Calculated properties

Compound & Space group & Method & Result \\
\hline
trigonal BaPdBiO$_6$ & No. 149 & DFT-HSE06 & softest optical mode frequency at q = 0 (negative if unstable) -676.0 cm⁻¹ \\
Y3PTe2 & P-3m1 & DFT-r2SCAN & E$_{form}$ -1.72 eV/atom \\
FeGe & Pm-3m & DFT-HSE06 & highest Γ-point phonon frequency of the simulation cell 314.1 cm⁻¹ \\
orthorhombic TiPdZn$_2$ & No. 59 & DFT (LDA) & electronic density of states near the Fermi level (within about 0.2 eV) 0.535 states/eV per atom \\